First-principles data

formula  space group  method  result  measured
CsBiS2  R-3m  r²SCAN+rVV10  mass per unit volume 5.60 g/cc; E_coh per atom 3.30 eV/atom  -
Ta2WTe  P4/nmm  PBE  mass per unit volume 13.51 g/cc; E_coh per atom 6.89 eV/atom; density of states at the Fermi level 0.74 per eV per atom  -
antiperovskite Pr3InN  -  r²SCAN+rVV10  mass per unit volume 7.07 g/cc; ΔE vs. competing phases -104 meV atom⁻¹; density of states at the Fermi level 0.35 per eV per atom  -
hexagonal KLiSO4 (potassium lithium sulfate)  P63  r²SCAN  mass per unit volume 2.40 g/cc; ΔE vs. competing phases -7 meV atom⁻¹; E_coh per atom 4.44 eV/atom  density 2.393 g/cm³ (293 K)
RbLuSe2  P63/mmc  r²SCAN  mass per unit volume 5.84 g/cc; ΔE vs. competing phases 32 meV atom⁻¹; E_coh per atom 4.46 eV/atom  -
Nb2N3  Pnma  r²SCAN  mass per unit volume 7.57 g/cc; ΔE vs. competing phases 13 meV atom⁻¹; E_coh per atom 6.57 eV/atom; density of states at the Fermi level 0.24 per eV per atom  -
α-cristobalite aluminium phosphate  -  r²SCAN  mass per unit volume 2.30 g/cc; ΔE vs. competing phases 7 meV atom⁻¹; E_coh per atom 5.91 eV/atom  density 2.28 g/cm³ (orthorhombic (pseudotetragonal), calculated from X-ray cell)
SrThI6  P-31c  r²SCAN+rVV10  mass per unit volume 4.91 g/cc; ΔE vs. competing phases 40 meV atom⁻¹; E_coh per atom 3.69 eV/atom  -